compound  symmetry  system  method  remark  result
hexagonal La₃NiAlS₇ (112̄0)  P6₃  top layer half a layer of S, then half a layer of Ni₂Al₂S₂, half a layer of S and La, from the bulk band edges  r²SCAN  -  electron affinity 4.05 eV
tetragonal AgCuIn₂S₄  I4̄2m  N atom occupying a S lattice site  HSE  further charges may be stable  transition level above valence band (0/-1) 0.66 eV; transition level below conduction band (0/-1) 0.42 eV
tetragonal AgCu₂PS₄  I4̄2m  Zn atom occupying a Cu lattice site, growth conditions giving the lowest defect formation energy  r2SCAN with HSE06 band edges  further charges may be stable  formation energy with Fermi level at valence band top (charge +1) -0.23 eV; formation energy with Fermi level at valence band top (charge -1) 3.67 eV
m-ZrO₂  -  defect pair of a Sc atom occupying a Zr lattice site and a Si atom occupying a Zr lattice site  PBE0  -  transition level above valence band (0/-1) 1.27 eV
tetragonal EuYbH₂I₂  P4mm  -  r2SCAN+rVV10  -  calculated band gap 0.19 eV
tetragonal TbPS₄ (112)  I4₁/acd  top layer S, then half a layer of S and S, from the bulk band edges  r²SCAN  4f levels left out  ionization potential 6.76 eV
tetragonal MgZrNi₂Bi₂ (101)  I4̄2d  top layer Ni, then MgBi  r²SCAN  -  work function 4.03 eV
orthorhombic EuAl₂Ge (210)  Pnma  top layer Al, then Ge  r²SCAN  -  outer atoms move out from slab middle (Al) -0.02 Å
tetragonal Ba₄TiSb₄  P4₂/nmc  Ti vacancy, growth conditions giving the lowest defect formation energy  r2SCAN+rVV10 with HSE06 band edges  further charges may be stable  formation energy with Fermi level at valence band top (charge -4) 4.52 eV
karrooite (MgTi2O5)  Cmcm  interstitial Mg  r2SCAN with HSE06 band edges  further charges may be stable  emission width at 300 K (hole capture at charge +1) 0.55 eV
orthorhombic ordered CdTe₀.₇₅Se₀.₂₅  Pmm2  Cd vacancy, Wyckoff position 1a (0, 0, 0)  r2SCAN+rVV10 with HSE06 band edges  further charges may be stable  unpaired electrons (charge +2) 0.00; unpaired electrons (charge 0) 0.00; unpaired electrons (charge -1) 1; unpaired electrons (charge -2) 0.00
triclinic In₄Sn₃O₁₂  P1  -  r²SCAN  -  volume 12.2 Å³ per atom
rhombohedral Sr₃ZnPtO₆  R3̄c  N atom occupying an O lattice site  r2SCAN with HSE06 band edges  -  unpaired electrons (charge +1) 2; unpaired electrons (charge 0) 1; unpaired electrons (charge -1) 0.00
rhombohedral K₃(CO₃)F (101̄4)  R3̄c  top layer K, then O, from the bulk band edges  HSE  -  electron affinity -1.50 eV
Ca2RuO4  P21/c  (010) surface, ending in O over O and Ca2Ru  r²SCAN  -  surface energy 1.13 J/m²
rhombohedral BiScO₃  R3c  N atom occupying an O lattice site  r2SCAN with HSE06 band edges  further charges may be stable  unpaired electrons (charge +3) 0.00; unpaired electrons (charge 0) 1; unpaired electrons (charge -1) 0.00
Pr2Mn3Sb4S12  P-1  (-131) surface, ending in S over PrSb  r²SCAN  -  surface energy 0.32 J/m²
tetragonal La₂Cr₂Si₂C  I4/mmm  -  r2SCAN+rVV10  -  nearest neighbours (Cr–C) 2.00 Å; nearest neighbours (Cr–Si) 2.53 Å; nearest neighbours (La–C) 2.70 Å
takedaite (Ca₃(BO₃)₂)  -  (0001) surface, top layer BO₃, then 3 Ca, from the bulk band edges  HSE  -  electron affinity -0.24 eV
orthorhombic Ca₃GeSe₄  Pmm2  migration of the Ca vacancy, ion charge: 2, path: the easiest  r2SCAN+rVV10 on a learned potential's paths  -  migration barrier 1.29 eV
cubic BaZn₃Sn₄O₁₂  Im3̄  K atom occupying a Ba lattice site  r2SCAN with HSE06 band edges  -  unpaired electrons (charge +1) 0.00; unpaired electrons (charge 0) 1; unpaired electrons (charge -1) 0.00
tetragonal HfTiCu₂Sn₄  P4mm  -  r²SCAN  -  volume 19.2 Å³ per atom
rhombohedral ordered Hg₀.₅Cd₀.₅Te (011̄8)  R3m  top layer CdTe (out of HgCdTe₂), then HgCdTe₂, from the bulk band edges  r2SCAN+rVV10  -  electron affinity 5.24 eV
orthorhombic MgSiP₂  Pna2₁  H in an interstitial position  r2SCAN with HSE06 band edges  -  transition level above valence band (+1/-1) 1.59 eV; transition level below conduction band (+1/-1) 0.95 eV
2H delafossite CuAlO₂  -  F atom occupying an O lattice site  r2SCAN with HSE06 band edges  -  unpaired electrons (charge +1) 0.00; unpaired electrons (charge 0) 1; unpaired electrons (charge -1) 0.00
monoclinic YCuSe₂ (201)  C2/m  top layer CuSe, then Y, from the bulk band edges  HSE  -  electron affinity 3.09 eV
tetragonal La₂Ag₂O₂TeSe  P4mm  O vacancy, growth conditions giving the lowest defect formation energy  r2SCAN with HSE06 band edges  further charges may be stable  formation energy with Fermi level at valence band top (charge +2) 0.51 eV; formation energy with Fermi level at valence band top (charge +1) 1.36 eV; formation energy with Fermi level at valence band top (charge 0) 3.16 eV
trigonal Y₃As₂Te (101̄0)  P3̄m1  top layer Y (out of YAs), then As (out of YAs) and YTe  r2SCAN+rVV10  -  work function 2.96 eV
SrB2O4  Pbcn  Si on B's site  r2SCAN with HSE06 band edges  -  transition level above valence band (+1/-1) 4.48 eV; transition level below conduction band (+1/-1) 2.35 eV
tetragonal ordered In₀.₅Al₀.₅P  P4̄m2  Al self-interstitial  r2SCAN with HSE06 band edges  further charges may be stable  transition level above valence band (+3/+2) 1.04 eV; transition level below conduction band (+3/+2) 1.23 eV; transition level above valence band (+2/+1) 1.43 eV; transition level below conduction band (+2/+1) 0.84 eV; transition level above valence band (+1/-1) 2.03 eV; transition level below conduction band (+1/-1) 0.24 eV
hexagonal AgAlO₂  P6₃/mmc  F atom occupying an O lattice site, μi fixed by the host's decomposition phases  r2SCAN with HSE06 band edges  further charges may be stable  formation energy with Fermi level in mid gap 1.31 eV
rock-salt CdS  Fm-3m  N on S's site  r2SCAN with HSE06 band edges  -  zero phonon line (hole capture at charge -1) 0.66 eV; relaxation energy (hole capture at charge -1) 0.33 eV; mean phonon energy (hole capture at charge -1) 15 meV; lower bound on the Huang Rhys factor (hole capture at charge -1) 21.8; classical barrier to nonradiative capture (hole capture at charge -1) 0.08 eV; emission peak if radiative (hole capture at charge -1) 0.33 eV